Relaxed structures from a DFT study of Cr on Si's site at the Si core of the basal 90° Shockley partial in SiC (P63mc)

They can include metastable forms and reference structures, such as a clean host or a free molecule. Learned potentials proposed many of the starting structures, and made any amorphous part.

The defect in the dipole's cell (C448CrSi447, net moment 2 μB), relaxed in r2SCAN:
896
Lattice="19.5527 -20.1928 -1.5565 17.7566 20.1928 1.5522 0 0 12.3107" pbc="T T T"
Si 8.974 -2.386 -0.185
C 8.889 -5.504 -0.063
C 17.578 -17.964 -0.015
Si 19.37 -17.342 -0.01
C 19.455 -15.449 -0.011
Si 15.941 -14.793 -0.011
Si 21.244 -14.824 -0.012
C 15.972 -12.903 -0.012
C 21.284 -12.921 -0.013
Si 14.208 -12.271 -0.012
Si 19.513 -12.287 -0.012
Si 24.853 -12.311 -0.02
C 14.205 -10.399 -0.013
C 19.521 -10.395 -0.012
C 24.865 -10.399 -0.015
Si 12.429 -9.789 -0.014
Si 17.743 -9.764 -0.011
Si 23.084 -9.756 -0.012
Si 28.433 -9.762 -0.017
C 12.412 -7.915 -0.019
C 17.721 -7.872 -0.01
C 23.076 -7.845 -0.009
C 28.441 -7.832 -0.01
Si 8.883 -7.353 -0.036
Si 14.171 -7.281 -0.012
Si 19.49 -7.24 -0.009
Si 24.858 -7.199 -0.009
Si 30.233 -7.205 -0.018
C 14.13 -5.405 -0.009
C 19.437 -5.351 -0.007
C 24.83 -5.287 -0.003
C 30.258 -5.288 -0.022
Si 10.644 -4.887 -0.019
Si 5.408 -4.813 -0.022
Si 15.874 -4.748 -0.006
Si 21.202 -4.706 -0.008
Si 32.078 -4.688 -0.013
Si 26.619 -4.62 0.027
C 10.653 -3.056 -0.009
C 5.49 -2.926 -0.019
C 15.774 -2.857 0.002
C 21.087 -2.811 -0.009
C 32.157 -2.781 -0.017
Si 13.989 -2.254 0.004
Si 3.789 -2.238 0.01
Si 19.268 -2.198 -0.003
Si 24.654 -2.117 0.014
Si 30.366 -2.107 -0.03
C 13.785 -0.366 0.028
C 19.059 -0.313 0.001
C 36.009 -0.303 -0.006
C 26.566 -2.68 0.079
C 4.054 -0.346 0.071
Si 5.932 0.243 0.122
Si 11.992 0.229 0.071
Cr 27.276 0.5 0.288
Si 9.406 0.204 1.201
C 8.072 -3.028 1.362
C 8.968 2.095 1.413
C 20.231 -17.98 1.532
C 22.12 -15.466 1.528
C 16.807 -15.431 1.527
Si 23.92 -14.852 1.521
Si 18.585 -14.807 1.527
C 13.327 -12.88 1.527
C 18.624 -12.911 1.526
C 23.954 -12.94 1.521
Si 16.858 -12.28 1.526
Si 22.179 -12.296 1.525
C 11.549 -10.409 1.526
C 16.86 -10.396 1.526
C 22.191 -10.395 1.526
C 27.539 -10.409 1.522
Si 9.773 -9.807 1.523
Si 15.085 -9.774 1.527
Si 20.408 -9.762 1.528
Si 25.76 -9.755 1.524
C 9.765 -7.942 1.511
C 15.063 -7.892 1.526
C 20.391 -7.862 1.53
C 25.761 -7.833 1.529
Si 11.529 -7.324 1.525
Si 16.824 -7.255 1.529
Si 22.167 -7.226 1.53
Si 27.547 -7.188 1.533
C 6.256 -5.456 1.515
C 11.509 -5.463 1.529
C 16.773 -5.37 1.532
C 22.119 -5.331 1.532
C 27.554 -5.268 1.545
Si 8.029 -4.877 1.457
Si 13.242 -4.786 1.53
Si 18.527 -4.726 1.532
Si 23.892 -4.677 1.534
Si 29.38 -4.654 1.53
C 2.888 -2.871 1.541
C 13.168 -2.896 1.542
C 18.413 -2.833 1.536
C 23.778 -2.782 1.536
C 29.443 -2.755 1.529
Si 6.372 -2.358 1.526
Si 11.396 -2.311 1.526
Si 16.611 -2.216 1.542
Si 21.942 -2.176 1.534
Si 33.112 -2.171 1.527
C 21.701 -0.293 1.533
C 33.356 -0.279 1.502
Si 19.899 0.328 1.541
Si 35.159 0.337 1.524
Si 29.899 0.411 1.523
Si 25.137 0.517 1.45
C 19.729 2.22 1.543
Si 5.182 2.796 1.544
Si 10.753 2.757 1.515
Si 16.155 2.822 1.546
Si 21.473 2.864 1.543
Si 31.858 2.899 1.544
C 5.249 4.697 1.535
C 10.688 4.66 1.53
C 16.069 4.712 1.543
C 21.398 4.749 1.546
C 31.923 4.784 1.542
Si 7.056 5.307 1.508
Si 12.47 5.316 1.539
Si 17.839 5.355 1.543
Si 28.427 5.458 1.547
C 7.077 7.229 1.526
C 12.444 7.227 1.54
C 17.798 7.251 1.543
C 23.12 7.281 1.547
C 28.427 7.323 1.542
Si 10.655 7.854 1.537
Si 16.013 7.87 1.543
Si 21.343 7.886 1.544
Si 26.652 7.915 1.547
C 10.658 9.772 1.541
C 16.007 9.765 1.543
C 21.329 9.764 1.542
C 26.644 9.776 1.538
Si 14.229 10.403 1.543
Si 19.558 10.396 1.543
Si 24.868 10.383 1.539
C 14.251 12.31 1.546
C 19.572 12.287 1.544
C 24.866 12.25 1.535
Si 16.04 12.93 1.546
Si 21.347 12.898 1.541
C 16.094 14.825 1.548
C 21.389 14.78 1.542
Si 17.891 15.45 1.549
Si 27.641 -2.095 1.615
C 11.156 -0.421 1.592
C 1.344 -0.317 1.55
C 16.393 -0.331 1.559
Si 3.152 0.302 1.567
Si 14.572 0.285 1.583
C 3.353 2.194 1.55
C 14.383 2.178 1.55
C 30.081 2.301 1.556
C 24.923 2.371 1.559
Si 26.669 2.968 1.6
C 26.669 4.837 1.573
Si 23.15 5.401 1.551
C 18.003 17.347 1.555
Si 16.254 17.995 1.552
C 6.745 -0.523 1.758
C 28.125 -0.263 1.824
C 8.277 -0.527 2.471
Si 8.808 -2.357 2.905
Si 8.882 -7.34 3.045
C 8.878 -5.479 3.019
Si 10.618 -4.831 3.049
C 24.402 -0.242 3.018
C 30.804 -0.239 3.013
Si 7.942 2.719 2.971
C 7.955 4.641 3.026
C 17.575 -17.963 3.065
Si 19.367 -17.341 3.068
C 19.453 -15.448 3.066
Si 15.951 -14.78 3.066
Si 21.242 -14.823 3.065
C 15.978 -12.895 3.066
C 21.282 -12.921 3.064
Si 14.209 -12.275 3.068
Si 19.511 -12.287 3.066
Si 24.855 -12.312 3.057
C 14.207 -10.402 3.066
C 19.52 -10.396 3.067
C 24.867 -10.4 3.063
Si 12.432 -9.793 3.064
Si 17.742 -9.766 3.067
Si 23.084 -9.757 3.065
Si 28.432 -9.761 3.063
C 12.418 -7.925 3.059
C 17.72 -7.873 3.068
C 23.075 -7.847 3.068
C 28.441 -7.831 3.072
Si 14.173 -7.282 3.063
Si 19.489 -7.241 3.069
Si 24.857 -7.202 3.068
Si 30.233 -7.205 3.073
C 14.133 -5.405 3.064
C 19.435 -5.352 3.071
C 24.829 -5.293 3.07
C 30.26 -5.287 3.081
Si 5.409 -4.818 3.064
Si 15.874 -4.746 3.071
Si 21.199 -4.708 3.071
Si 32.084 -4.694 3.073
Si 26.617 -4.625 3.076
C 5.495 -2.941 3.072
C 10.575 -2.936 3.056
C 15.771 -2.852 3.079
C 21.081 -2.816 3.072
C 32.175 -2.797 3.077
C 26.56 -2.696 3.082
Si 3.784 -2.248 3.08
Si 13.98 -2.247 3.086
Si 19.264 -2.199 3.075
Si 24.676 -2.123 3.052
Si 30.401 -2.104 3.067
C 13.7 -0.365 3.14
C 3.972 -0.35 3.109
C 19.049 -0.315 3.074
C 36 -0.301 3.074
Si 5.766 0.24 3.146
Si 0.503 0.321 3.092
Si 17.249 0.311 3.086
Si 22.554 0.358 3.055
Si 32.555 0.365 3.05
C 6.069 2.131 3.067
C 11.663 2.12 3.086
C 17.072 2.204 3.083
C 22.357 2.245 3.084
C 32.71 2.258 3.075
Si 2.487 2.83 3.092
Si 13.454 2.783 3.09
Si 18.827 2.843 3.08
Si 24.075 2.925 3.104
Si 34.485 2.872 3.076
Si 29.278 3.004 3.095
C 13.378 4.681 3.08
C 18.742 4.73 3.081
C 24.033 4.797 3.1
C 29.302 4.855 3.083
Si 9.759 5.279 3.064
Si 15.158 5.335 3.082
Si 20.502 5.373 3.083
Si 25.786 5.442 3.104
Si 31.072 5.44 3.081
C 9.758 7.208 3.074
C 15.122 7.239 3.082
C 20.464 7.262 3.082
C 25.771 7.309 3.089
Si 7.978 7.862 3.069
Si 13.333 7.861 3.081
Si 18.684 7.878 3.082
Si 23.995 7.902 3.085
Si 29.311 7.92 3.081
C 13.332 9.768 3.082
C 18.672 9.765 3.082
C 23.984 9.769 3.079
Si 11.553 10.419 3.08
Si 16.899 10.399 3.082
Si 22.211 10.39 3.081
C 11.568 12.344 3.083
C 16.918 12.298 3.083
C 22.217 12.27 3.08
Si 18.699 12.918 3.083
Si 23.99 12.868 3.073
Si 13.365 12.952 3.083
C 18.753 14.808 3.086
C 13.409 14.854 3.084
Si 20.538 15.427 3.084
Si 15.22 15.468 3.086
C 15.325 17.367 3.088
Si 18.91 17.979 3.094
Si 11.821 0.22 3.187
C 27.534 2.379 3.158
Si 27.866 0.565 3.484
Si 8.339 0.213 4.293
C 8.057 -3.007 4.496
Si 29.972 0.544 4.486
C 8.796 2.081 4.502
C 20.23 -17.978 4.606
Si 22.037 -17.359 4.61
C 22.119 -15.464 4.603
C 16.806 -15.433 4.605
Si 18.585 -14.809 4.606
Si 23.919 -14.85 4.596
C 13.323 -12.887 4.606
C 18.623 -12.912 4.605
C 23.953 -12.939 4.596
Si 16.857 -12.28 4.606
Si 22.178 -12.296 4.602
C 11.55 -10.409 4.603
C 16.86 -10.396 4.606
C 22.191 -10.395 4.604
C 27.539 -10.411 4.598
Si 9.773 -9.807 4.598
Si 15.085 -9.773 4.605
Si 20.409 -9.761 4.605
Si 25.76 -9.755 4.602
C 9.766 -7.944 4.583
C 15.062 -7.889 4.604
C 20.392 -7.86 4.607
C 25.76 -7.832 4.607
Si 11.528 -7.322 4.589
Si 16.824 -7.255 4.606
Si 22.169 -7.224 4.607
Si 27.544 -7.181 4.612
C 6.257 -5.462 4.597
C 11.507 -5.457 4.582
C 16.771 -5.37 4.61
C 22.124 -5.327 4.61
C 27.533 -5.247 4.624
Si 8.02 -4.868 4.556
Si 13.248 -4.797 4.604
Si 18.526 -4.726 4.611
Si 23.901 -4.672 4.609
Si 29.337 -4.604 4.607
C 2.89 -2.865 4.62
C 13.182 -2.917 4.614
C 18.412 -2.833 4.614
C 23.805 -2.77 4.604
C 29.333 -2.628 4.604
Si 11.415 -2.364 4.626
Si 6.376 -2.299 4.608
Si 16.612 -2.216 4.618
Si 21.948 -2.174 4.607
Si 33.125 -2.173 4.606
C 1.358 -0.317 4.641
C 16.407 -0.331 4.625
C 21.692 -0.294 4.585
C 33.359 -0.28 4.603
Si 14.596 0.287 4.641
Si 19.892 0.328 4.605
Si 35.158 0.338 4.615
Si 25.11 0.385 4.612
C 3.367 2.188 4.634
C 14.399 2.18 4.623
C 19.721 2.22 4.618
C 24.958 2.285 4.637
C 30.144 2.395 4.622
Si 10.684 2.684 4.599
Si 5.202 2.782 4.627
Si 16.163 2.825 4.622
Si 21.463 2.865 4.619
Si 31.894 2.94 4.618
C 10.655 4.619 4.61
C 5.256 4.687 4.615
C 16.073 4.714 4.62
C 21.394 4.75 4.622
C 26.662 4.837 4.649
C 31.942 4.811 4.618
Si 7.064 5.294 4.587
Si 12.453 5.296 4.616
Si 17.841 5.356 4.62
Si 23.142 5.415 4.626
Si 28.426 5.45 4.631
C 7.08 7.221 4.603
C 12.436 7.216 4.617
C 17.8 7.252 4.621
C 23.115 7.29 4.623
C 28.426 7.318 4.623
Si 10.653 7.854 4.614
Si 16.014 7.871 4.62
Si 21.34 7.89 4.622
Si 26.651 7.915 4.625
C 10.658 9.773 4.617
C 16.007 9.766 4.62
C 21.327 9.767 4.62
C 26.644 9.775 4.615
Si 14.23 10.405 4.62
Si 19.557 10.396 4.621
Si 24.868 10.385 4.617
C 14.251 12.312 4.621
C 19.571 12.286 4.622
C 24.867 12.255 4.611
Si 16.04 12.931 4.622
Si 21.346 12.898 4.62
C 16.094 14.826 4.624
C 21.388 14.779 4.621
Si 17.891 15.451 4.625
C 18.002 17.35 4.631
Si 16.251 17.995 4.628
Si 27.375 -2.065 4.672
C 6.594 -0.403 4.688
Si 3.179 0.298 4.666
Si 26.669 2.977 4.677
C 11.025 -0.534 4.836
C 26.879 -0.236 4.815
C 9.483 -0.555 5.513
Si 8.974 -2.386 5.97
C 17.58 -17.964 6.141
Si 19.37 -17.342 6.146
C 19.456 -15.449 6.144
Si 15.94 -14.794 6.143
Si 21.244 -14.824 6.144
C 15.971 -12.903 6.143
C 21.284 -12.921 6.142
Si 14.207 -12.273 6.143
Si 19.513 -12.288 6.143
Si 24.853 -12.311 6.135
C 14.205 -10.4 6.142
C 19.521 -10.396 6.144
C 24.865 -10.4 6.141
Si 12.43 -9.789 6.141
Si 17.743 -9.764 6.144
Si 23.083 -9.757 6.143
Si 28.433 -9.763 6.138
C 12.412 -7.915 6.136
C 17.72 -7.872 6.145
C 23.075 -7.846 6.146
C 28.442 -7.835 6.144
Si 8.883 -7.353 6.12
Si 14.171 -7.281 6.143
Si 19.489 -7.241 6.146
Si 24.857 -7.2 6.147
Si 30.234 -7.207 6.136
C 8.889 -5.504 6.092
C 14.13 -5.404 6.147
C 19.435 -5.351 6.149
C 30.26 -5.289 6.132
Si 10.644 -4.887 6.136
Si 5.408 -4.812 6.134
Si 15.875 -4.747 6.15
Si 21.2 -4.707 6.148
Si 32.081 -4.69 6.142
C 10.653 -3.056 6.146
C 5.49 -2.926 6.136
C 21.084 -2.812 6.147
C 32.163 -2.784 6.137
Si 30.376 -2.108 6.124
C 24.23 -0.263 6.115
C 36.008 -0.303 6.149
C 30.657 -0.217 6.08
Si 22.486 0.35 6.136
Si 32.502 0.372 6.124
C 11.69 2.121 6.142
Si 7.953 2.722 6.09
C 7.958 4.645 6.125
Si 9.76 5.282 6.144
Si 7.978 7.862 6.146
C 24.828 -5.289 6.153
Si 26.617 -4.622 6.184
C 15.774 -2.856 6.157
C 26.562 -2.689 6.243
Si 13.989 -2.253 6.159
Si 3.789 -2.238 6.165
Si 19.265 -2.197 6.152
Si 24.64 -2.118 6.171
C 13.786 -0.366 6.184
C 4.054 -0.346 6.226
C 19.054 -0.312 6.155
Si 11.992 0.229 6.227
Si 0.498 0.323 6.167
Si 17.241 0.311 6.167
C 6.099 2.14 6.183
C 17.068 2.204 6.164
C 22.345 2.246 6.155
C 32.701 2.258 6.154
C 27.514 2.356 6.226
Si 13.466 2.794 6.154
Si 18.825 2.841 6.16
Si 24.064 2.935 6.157
Si 29.268 2.95 6.175
Si 34.483 2.869 6.157
C 13.383 4.688 6.156
C 18.741 4.729 6.16
C 24.027 4.804 6.159
C 29.294 4.822 6.168
Si 15.161 5.338 6.157
Si 20.501 5.373 6.161
Si 25.781 5.446 6.179
Si 31.064 5.427 6.159
C 9.759 7.21 6.151
C 15.124 7.24 6.158
C 20.463 7.262 6.161
C 25.769 7.312 6.166
Si 13.335 7.859 6.155
Si 18.683 7.878 6.16
Si 23.994 7.904 6.162
Si 29.311 7.922 6.159
C 13.334 9.765 6.157
C 18.672 9.765 6.16
C 23.983 9.77 6.157
Si 11.555 10.414 6.157
Si 16.898 10.399 6.16
Si 22.211 10.39 6.158
C 11.574 12.332 6.16
C 16.918 12.298 6.161
C 22.217 12.27 6.157
Si 13.368 12.949 6.162
Si 18.699 12.919 6.161
Si 23.991 12.865 6.152
C 13.416 14.849 6.165
C 18.753 14.809 6.163
Si 20.539 15.43 6.163
Si 15.224 15.467 6.164
C 15.333 17.365 6.167
Si 18.912 17.98 6.174
Si 5.932 0.243 6.277
Si 27.165 0.54 6.528
Si 9.406 0.204 7.357
C 8.072 -3.028 7.518
Si 8.029 -4.877 7.612
Si 25.074 0.535 7.569
C 8.968 2.095 7.568
C 20.231 -17.98 7.688
C 22.12 -15.466 7.684
C 16.807 -15.431 7.681
Si 23.92 -14.852 7.676
Si 18.585 -14.808 7.682
C 13.327 -12.88 7.683
C 18.624 -12.912 7.682
C 23.954 -12.94 7.676
Si 16.857 -12.28 7.681
Si 22.179 -12.296 7.68
C 11.55 -10.408 7.681
C 16.86 -10.397 7.682
C 22.191 -10.395 7.682
C 27.54 -10.41 7.677
Si 9.773 -9.806 7.678
Si 15.085 -9.774 7.681
Si 20.408 -9.762 7.683
Si 25.76 -9.756 7.68
C 9.765 -7.942 7.666
C 15.063 -7.892 7.681
C 20.391 -7.862 7.685
C 25.762 -7.834 7.684
Si 11.529 -7.324 7.681
Si 16.824 -7.255 7.684
Si 22.166 -7.226 7.685
Si 27.549 -7.192 7.687
C 6.256 -5.456 7.671
C 11.509 -5.463 7.684
C 16.773 -5.37 7.688
C 22.117 -5.332 7.688
C 27.558 -5.275 7.697
Si 13.242 -4.786 7.685
Si 18.527 -4.725 7.688
Si 23.89 -4.678 7.69
Si 29.384 -4.659 7.685
C 2.888 -2.871 7.696
C 13.168 -2.895 7.697
C 18.413 -2.832 7.692
C 23.772 -2.784 7.693
C 29.456 -2.762 7.685
Si 6.372 -2.358 7.681
Si 11.396 -2.311 7.681
Si 16.611 -2.216 7.699
Si 21.937 -2.175 7.691
Si 33.116 -2.173 7.681
C 11.156 -0.421 7.748
C 1.343 -0.317 7.706
C 16.394 -0.33 7.716
C 21.687 -0.293 7.689
C 33.357 -0.28 7.659
Si 3.151 0.302 7.722
Si 14.572 0.285 7.74
Si 19.892 0.328 7.698
Si 35.16 0.337 7.681
Si 29.934 0.396 7.671
C 3.353 2.194 7.706
C 14.383 2.178 7.706
C 19.724 2.221 7.699
C 30.086 2.289 7.71
C 24.91 2.389 7.708
Si 5.182 2.796 7.699
Si 10.753 2.757 7.67
Si 16.155 2.822 7.702
Si 21.468 2.865 7.697
Si 31.86 2.896 7.697
C 5.249 4.697 7.69
C 10.688 4.66 7.686
C 16.069 4.712 7.698
C 21.396 4.75 7.701
C 31.922 4.782 7.697
C 26.665 4.85 7.726
Si 7.057 5.307 7.663
Si 12.47 5.316 7.694
Si 17.839 5.355 7.699
Si 23.146 5.405 7.706
Si 28.426 5.461 7.702
C 7.078 7.229 7.681
C 12.444 7.226 7.695
C 17.799 7.251 7.699
C 23.118 7.284 7.702
C 28.426 7.325 7.697
Si 10.655 7.854 7.692
Si 16.013 7.87 7.698
Si 21.342 7.887 7.7
Si 26.651 7.918 7.702
C 10.658 9.772 7.696
C 16.007 9.765 7.699
C 21.328 9.765 7.698
C 26.644 9.778 7.693
Si 14.229 10.402 7.698
Si 19.558 10.396 7.698
Si 24.867 10.383 7.695
C 14.251 12.309 7.7
C 19.571 12.287 7.699
C 24.866 12.251 7.69
Si 16.04 12.93 7.701
Si 21.347 12.899 7.697
C 16.095 14.825 7.703
C 21.389 14.781 7.698
Si 17.891 15.45 7.704
C 18.003 17.347 7.71
Si 16.254 17.995 7.706
Si 27.662 -2.099 7.751
Si 26.661 2.995 7.753
C 6.745 -0.523 7.913
C 28.173 -0.243 7.862
C 8.277 -0.527 8.626
Si 8.808 -2.357 9.061
Si 7.942 2.719 9.127
C 17.574 -17.963 9.221
Si 19.366 -17.341 9.224
C 19.453 -15.448 9.222
Si 15.951 -14.78 9.221
Si 21.241 -14.823 9.221
C 15.978 -12.896 9.221
C 21.282 -12.921 9.219
Si 14.21 -12.274 9.222
Si 19.511 -12.287 9.221
Si 24.855 -12.313 9.213
C 14.208 -10.402 9.221
C 19.52 -10.396 9.222
C 24.867 -10.4 9.218
Si 12.432 -9.793 9.219
Si 17.742 -9.766 9.222
Si 23.084 -9.758 9.221
Si 28.433 -9.762 9.219
C 12.418 -7.925 9.214
C 17.72 -7.873 9.223
C 23.075 -7.847 9.223
C 28.442 -7.833 9.228
Si 8.882 -7.34 9.2
Si 14.173 -7.282 9.218
Si 19.489 -7.241 9.224
Si 24.857 -7.203 9.223
Si 30.234 -7.207 9.229
C 8.878 -5.479 9.175
C 14.133 -5.405 9.22
C 19.435 -5.352 9.227
C 24.829 -5.294 9.224
C 30.262 -5.291 9.237
Si 5.409 -4.818 9.22
Si 10.618 -4.831 9.204
Si 15.874 -4.745 9.227
Si 21.2 -4.708 9.227
Si 32.086 -4.697 9.228
Si 26.62 -4.631 9.222
C 5.495 -2.941 9.228
C 10.575 -2.936 9.211
C 15.771 -2.852 9.234
C 21.082 -2.815 9.23
C 32.18 -2.8 9.232
C 26.569 -2.71 9.214
Si 3.784 -2.248 9.235
Si 13.98 -2.247 9.241
Si 19.265 -2.199 9.233
Si 24.682 -2.119 9.199
Si 30.409 -2.113 9.223
C 19.052 -0.314 9.235
C 35.999 -0.301 9.231
C 24.392 -0.237 9.158
C 30.806 -0.246 9.177
Si 0.503 0.321 9.249
Si 17.25 0.311 9.245
Si 22.552 0.36 9.206
Si 32.557 0.363 9.211
C 6.068 2.131 9.222
C 11.663 2.12 9.242
C 17.072 2.205 9.239
C 22.353 2.247 9.238
C 32.711 2.257 9.231
Si 2.487 2.83 9.248
Si 13.454 2.782 9.245
Si 18.827 2.843 9.237
Si 34.486 2.872 9.231
Si 29.278 3.001 9.243
C 7.955 4.641 9.181
C 13.378 4.681 9.236
C 18.742 4.73 9.238
C 29.301 4.853 9.235
Si 9.759 5.279 9.22
Si 15.158 5.335 9.238
Si 20.502 5.373 9.239
Si 31.072 5.438 9.236
C 9.758 7.208 9.229
C 15.123 7.239 9.237
C 20.464 7.262 9.239
C 25.769 7.314 9.244
Si 7.978 7.862 9.224
Si 13.334 7.86 9.236
Si 18.684 7.878 9.237
Si 23.993 7.904 9.241
Si 29.311 7.921 9.236
C 13.332 9.767 9.237
C 18.672 9.765 9.237
C 23.983 9.77 9.235
Si 11.553 10.419 9.235
Si 16.898 10.399 9.237
Si 22.211 10.39 9.236
C 11.568 12.343 9.238
C 16.918 12.298 9.239
C 22.216 12.271 9.235
Si 18.699 12.918 9.239
Si 23.99 12.868 9.229
Si 13.366 12.951 9.238
C 18.753 14.808 9.241
C 13.411 14.852 9.239
Si 20.538 15.427 9.239
Si 15.221 15.468 9.241
C 15.327 17.366 9.243
Si 18.91 17.979 9.249
C 13.7 -0.365 9.296
C 3.972 -0.35 9.265
Si 5.766 0.24 9.301
Si 11.821 0.22 9.343
C 27.528 2.378 9.292
Si 24.069 2.932 9.256
C 24.03 4.803 9.255
Si 25.782 5.449 9.258
Si 27.862 0.559 9.554
Si 8.339 0.213 10.448
Si 29.957 0.545 10.642
C 9.766 -7.944 10.739
Si 11.528 -7.322 10.744
C 11.507 -5.457 10.737
Si 8.02 -4.868 10.711
C 8.057 -3.007 10.651
C 21.71 -0.292 10.748
C 8.796 2.081 10.658
Si 7.064 5.294 10.743
C 20.23 -17.978 10.762
Si 22.037 -17.359 10.765
C 22.119 -15.464 10.758
C 16.805 -15.433 10.761
Si 18.584 -14.809 10.762
Si 23.919 -14.85 10.751
C 13.326 -12.883 10.761
C 18.623 -12.912 10.761
C 23.953 -12.939 10.752
Si 16.858 -12.28 10.761
Si 22.178 -12.296 10.757
C 11.55 -10.409 10.758
C 16.86 -10.396 10.761
C 22.191 -10.395 10.76
C 27.539 -10.411 10.754
Si 9.773 -9.808 10.753
Si 15.085 -9.773 10.76
Si 20.409 -9.761 10.761
Si 25.76 -9.755 10.758
C 15.062 -7.889 10.759
C 20.393 -7.86 10.762
C 25.76 -7.832 10.762
Si 16.824 -7.255 10.762
Si 22.17 -7.223 10.762
Si 27.544 -7.181 10.766
C 6.257 -5.462 10.752
C 16.772 -5.37 10.765
C 22.126 -5.325 10.765
C 27.534 -5.247 10.776
Si 13.248 -4.797 10.759
Si 18.526 -4.726 10.766
Si 23.904 -4.669 10.763
Si 29.338 -4.607 10.761
C 2.89 -2.865 10.776
C 13.182 -2.917 10.769
C 18.412 -2.833 10.77
C 23.814 -2.765 10.758
C 29.334 -2.634 10.754
Si 11.415 -2.364 10.782
Si 6.376 -2.299 10.764
Si 16.612 -2.217 10.774
Si 21.955 -2.173 10.762
Si 33.124 -2.173 10.764
Si 27.379 -2.077 10.798
C 6.594 -0.403 10.843
C 1.359 -0.317 10.796
C 16.407 -0.331 10.781
C 26.861 -0.277 10.813
C 33.356 -0.28 10.764
Si 3.179 0.297 10.822
Si 14.597 0.287 10.797
Si 19.901 0.328 10.765
Si 35.156 0.338 10.773
Si 25.126 0.389 10.751
C 3.367 2.188 10.789
C 14.399 2.18 10.779
C 19.724 2.22 10.776
C 24.958 2.288 10.782
C 30.142 2.393 10.772
Si 10.684 2.684 10.754
Si 5.202 2.782 10.783
Si 16.163 2.825 10.778
Si 21.467 2.864 10.776
Si 31.892 2.938 10.771
Si 26.667 2.977 10.817
C 10.655 4.619 10.765
C 5.256 4.687 10.77
C 16.073 4.714 10.776
C 21.396 4.75 10.779
C 26.664 4.839 10.797
C 31.942 4.811 10.773
Si 12.453 5.296 10.771
Si 17.842 5.356 10.776
Si 23.144 5.414 10.785
Si 28.428 5.452 10.783
C 7.08 7.221 10.759
C 12.436 7.216 10.773
C 17.8 7.251 10.776
C 23.116 7.289 10.78
C 28.427 7.319 10.777
Si 10.653 7.854 10.769
Si 16.014 7.87 10.775
Si 21.34 7.889 10.778
Si 26.652 7.915 10.781
C 10.658 9.772 10.773
C 16.007 9.766 10.776
C 21.328 9.767 10.775
C 26.644 9.775 10.771
Si 14.23 10.405 10.775
Si 19.557 10.396 10.776
Si 24.868 10.385 10.772
C 14.25 12.312 10.777
C 19.571 12.286 10.777
C 24.867 12.255 10.767
Si 16.04 12.931 10.778
Si 21.346 12.898 10.775
C 16.094 14.826 10.78
C 21.388 14.779 10.776
Si 17.891 15.451 10.781
C 18.002 17.35 10.787
Si 16.251 17.995 10.785
C 11.025 -0.534 10.992
C 9.483 -0.555 11.668
C 30.634 -0.214 12.242
Si 7.953 2.722 12.245
C 24.284 -0.255 12.282
Si 0.498 0.323 12.322
Si 17.244 0.311 12.323
Si 22.516 0.354 12.299
Si 32.492 0.373 12.283
C 6.099 2.14 12.338
C 11.69 2.121 12.297
C 17.07 2.204 12.319
C 22.354 2.245 12.312
C 32.696 2.259 12.31
Si 13.466 2.795 12.309
Si 18.828 2.841 12.316
Si 24.077 2.925 12.313
Si 34.48 2.869 12.313
Si 29.278 2.966 12.323
C 7.958 4.645 12.28
C 13.383 4.688 12.311
C 18.742 4.729 12.316
C 24.033 4.796 12.317
C 29.302 4.835 12.32
Si 9.759 5.282 12.299
Si 15.161 5.339 12.312
Si 20.502 5.372 12.317
Si 25.787 5.438 12.336
Si 31.069 5.433 12.314
C 9.759 7.21 12.307
C 15.124 7.24 12.313
C 20.464 7.261 12.316
C 25.771 7.307 12.322
Si 7.978 7.862 12.301
Si 13.335 7.86 12.311
Si 18.684 7.878 12.316
Si 23.995 7.902 12.318
Si 29.312 7.921 12.314
C 13.334 9.765 12.313
C 18.672 9.765 12.315
C 23.984 9.769 12.312
Si 11.555 10.414 12.313
Si 16.898 10.399 12.315
Si 22.212 10.389 12.314
C 11.574 12.332 12.317
C 16.918 12.298 12.317
C 22.217 12.269 12.313
Si 13.368 12.949 12.318
Si 18.699 12.919 12.316
Si 23.991 12.865 12.308
C 13.416 14.849 12.321
C 18.753 14.809 12.319
Si 20.539 15.43 12.318
Si 15.223 15.467 12.32
C 15.332 17.365 12.324
Si 18.912 17.98 12.33
C 27.528 2.404 12.367
